{"formula": "orthorhombic SiS₂", "xc": "r2SCAN+rVV10", "frequency of the lowest Γ-point optical mode (negative values denote imaginary frequencies) [cm⁻¹]": 82.00}
{"formula": "TiZrHfN₃", "sg": "C2/m", "case": "biaxial ε_∥ = -0.5%, (001) plane", "xc": "PET-OMat-S (machine-learned potential)", "energy difference ΔE with respect to the unstrained lattice [meV atom⁻¹]": 0.833, "average in-plane stress (tensile positive) [GPa]": -2.339}